Computed values

crystal; space group; system; method; remark; result
RhAl; Pm-3m; dissolved Mg, rich limits set by the pure elements or spontaneous vacancies, ignoring other compounds; RPBE on r²SCAN geometries; "the same calculation in r2SCAN missed its lab check; this route is in doubt"; "Rh-rich equilibrium activation enthalpy of diffusion via V_Rh, with its most stable site as the zero of energy 8.59 eV; equilibrium E_a for Rh-vacancy-assisted diffusion from the ground-state site, Al-rich 3.83 eV"
RhSi; Pnma; niobium impurity atoms dissolved, chemical potentials bounded by the elemental phases or spontaneous vacancy formation, competing compounds not considered; r2SCAN; "this method missed its lab check; may not be converged with the cell's size; this route is in doubt"; "Rh-rich equilibrium activation enthalpy of diffusion via V_Rh, with its most stable site as the zero of energy 6.77 eV; equilibrium E_a for Rh-vacancy-assisted diffusion from the ground-state site, Si-rich 3.78 eV"